* orthorhombic RbNbS₃(010) (Cmc2₁, orthorhombic), thickness t = 18.2 Å: TASK calculated minimum vertical band gap 0.191 eV
* rhombohedral Co₂Al₃(101̄1) (R3̄m, rhombohedral), thickness t = 9.4 Å: HSE12 calculated band gap Eg 0.00 eV
* rhombohedral K₈Na₃Tl₁₃ (R3̄m, rhombohedral): r²SCAN near-Fermi-level density of states (DOS, window half-width ≈ 0.4 eV) 0.432 states/eV per atom
* Be2CuGaS4 (I-42m): LDA+U calculated band gap Eg 2.34 eV
* monoclinic GaAlP₂(001) (P2/m, monoclinic), thickness t = 6.5 Å: r²SCAN ionization potential 5.75 eV
* MgCu₂In, slab model of the (110) surface, ca. 11 Å thick: GGA-PBEsol calculated band gap Eg 0.00 eV
* rhombohedral La₃Y₅S₈ (R3̄m, rhombohedral), tellurium incorporated on the sulfur sublattice (TeS) (next to 2 La and 4 Y), 1/16 substitution: HISS near-Fermi-level density of states (DOS, window half-width ≈ 0.4 eV) 0.358 states/eV per atom
* trigonal SrPt₂CuSi₂(101̄0) (P3̄m1, trigonal), thickness t = 7.2 Å: HSE near-Fermi-level density of states (DOS, window half-width ≈ 0.2 eV) 0.393 states/eV per atom
* rhombohedral Mo₄Se₇S (R3m, rhombohedral), free-standing 2D crystal, 2-layer: HSE06+D3 mean distance to the closest neighbouring atom 2.464 Å, thickness between the outermost atoms 9.902 Å, average layer-to-layer distance 6.554 Å
* monoclinic calcium tungstate (P2/c, monoclinic), neutral oxygen-site vacancy (VO) (4-fold site), 24 atoms per supercell: DD-r2SCANH calculated gap between the highest occupied and lowest unoccupied levels 3.099 eV
* triclinic In₄HfSn₂O₁₂ (P1, triclinic): GGA-PBEsol median optical excitation energy 7.913 eV, In₄Sn₃O₁₂–In₄Hf₃O₁₂ mixing energy (P1 endmembers as reference) -5.476 meV/atom
* TiNbVIr, slab model of the (110) surface, ca. 13 Å thick: SG4 near-Fermi-level density of states (DOS, window half-width ≈ 0.2 eV) 0.860 states/eV per atom
* orthorhombic GeSSe (Pmm2, orthorhombic): r2SCAN+D3(BJ) cell volume per atom 24.3 Å³ per atom
* monoclinic Y₅Ir₂(001) (C2/c, monoclinic), thickness t = 3.5 Å: GGA-PBEsol near-Fermi-level density of states (DOS, window half-width ≈ 0.2 eV) 1.129 states/eV per atom
* orthorhombic NiO₂F (C222₁, orthorhombic): MS-PBEl (remark: doubtful: a missing or small moment may come from starting with too little spin, or none) near-Fermi-level density of states (DOS, window half-width ≈ 0.2 eV) 0.527 states/eV per atom
* BaSiO3 (P212121), (001) surface, 18.7 Å film: PBEsol+D3 (remark: doubtful: it includes the strain energy of another functional's geometry) surface energy per unit area 0.65 J/m2
* Ru2CuAl3 (P4/mmm): AM05 near-Fermi-level density of states (DOS, window half-width ≈ 0.2 eV) 0.373 states/eV per atom
* CaAuGa (C2/m), (110) surface, 7.8 Å film: PET-MAD-S 1.6 (machine-learned potential) surface energy per unit area 1.23 J/m2
* triclinic Hf₅Ti₂C₇ (P1̄, triclinic), sodium incorporated on the hafnium sublattice (NaHf) (site 3 of 3), 1/10 substitution: r²SCAN ΔE_sub 7.14 eV
* tetragonal Sr₂Mg₄SnGe₃ (P4̄m2, tetragonal), neutral magnesium-site vacancy (VMg) (site 2 of 3), 30 atoms per supercell: GGA-PBEsol near-Fermi-level density of states (DOS, window half-width ≈ 0.4 eV) 0.348 states/eV per atom
* SrAl2TiO6 (C2/c), (010) surface, 11.0 Å film: TM CBM depth below vacuum 3.88 eV
* Ag2CuSn (Pmmn), (100) surface, 9.2 Å film: GGA-PBEsol surface energy per unit area 0.82 J/m2
* eta-carbide-type Ti₄Cu₂O, tantalum incorporated on the copper sublattice (TaCu), 1/8 substitution: PBEsol+DMFT largest long-lived d-shell local moment in the paramagnetic state 0.488 μ_B, maximum short-time (τ = 0) d-shell moment 1.689 μ_B
* trigonal LiNi₂Cu₉ (P3̄m1, trigonal): GGA-PBEsol longitudinal sound velocity vl (polycrystalline) 5.176 km/s, S-wave velocity of the polycrystalline material 2.541 km/s, θD^el 380.5 K
* monoclinic In₂Ga₃PAs₄ (Cm, monoclinic), neutral arsenic-site vacancy (VAs) (next to 2 Ga and 2 In), 30 atoms per supercell: M05 calculated widest DOS gap near the Fermi level EF 0.907 eV, calculated gap between the highest occupied and lowest unoccupied levels 0.000 eV
* KNbO3 (Amm2), Cs substituting for K, 1 in 6: r²SCAN lattice parameter a 3.972 Å, b lattice parameter 5.782 Å, cell parameter along the c axis 5.823 Å, average distance from the dopant site to its 12 nearest neighbors 2.920 Å, change in average atomic volume 2.760 %
* PbBi2S4 (R-3m), neutral Pb-on-Bi antisite, 28-atom cell: r2SCAN+rVV10 calculated widest DOS gap near the Fermi level EF 1.006 eV, calculated gap between the highest occupied and lowest unoccupied levels 0.000 eV
* rhombohedral Ti₂SbS (R3m, rhombohedral), arsenic incorporated on the antimony sublattice (AsSb), 1/16 substitution: r²SCAN lattice parameter a 3.561 Å, cell parameter along the c axis 19.29 Å, average distance from the dopant site to its 6 nearest neighbors 2.722 Å, change in average atomic volume -0.587 %
* triclinic SiAsS (P1̄, triclinic): r2SCAN+D3(BJ) ΔHf -0.39 eV per atom
* WPtAl (I-4m2), neutral C interstitial, 24-atom cell, from the pure elements: WC (remark: doubtful: it includes the strain energy of another functional's geometry) E_form 1.21 eV
* monoclinic Cd₄Zn₂Se₃STe₂ (Cm, monoclinic): PBEsol+D3(BJ) (remark: doubtful: it includes the strain energy of another functional's geometry) Cd₂ZnS₂Te–Cd₂ZnSe₂Te mixing energy (P3m1 endmembers as reference) 6.317 meV/atom
* ilmenite-type magnesium titanate, bismuth incorporated on the magnesium sublattice (BiMg), 1/8 substitution: HSE (remark: doubtful: it includes the strain energy of another functional's geometry) ΔE_sub 6.45 eV